Q: What does r²SCAN+rVV10 give for the etch step PF3(g) → F (on 1 Ti) + PF2 (on 1 O and 1 Ti) (PF3 breaking its P-F bond) on bare (110) surface of rutile TiO2 (1.15 nm² cell) (remark: sensitive to the slab's thickness)?
A: The Bader charge of the reacting Ti atom at the transition state is 2.40 e, the Bader charge of the reacting O atom at the transition state is -1.21 e, the Bader charge of the reacting P atom at the transition state is 2.29 e and the Bader charge of the reacting F atom at the transition state is -0.70 e.